1. VMoP<sub>2</sub> [Pmm2, orthorhombic], (3+3) SL: r²SCAN avg. distance from V to its 6 NNs 2.398 Å
2. TiVMoSnS<sub>8</sub> [P2/m, monoclinic]: r²SCAN+D3(BJ) avg. distance from V to its 6 NNs 2.406 Å, avg. distance from Mo to its 6 NNs 2.434 Å
3. VWMo<sub>2</sub>S<sub>6</sub>Se<sub>2</sub> [P1, triclinic]: r²SCAN+D3(BJ) avg. distance from V to its 6 NNs 2.390 Å